Calculated properties

[HSE06] NaAg3HfTe4 (P-43m, #215): computed energy band gap = 2.42 eV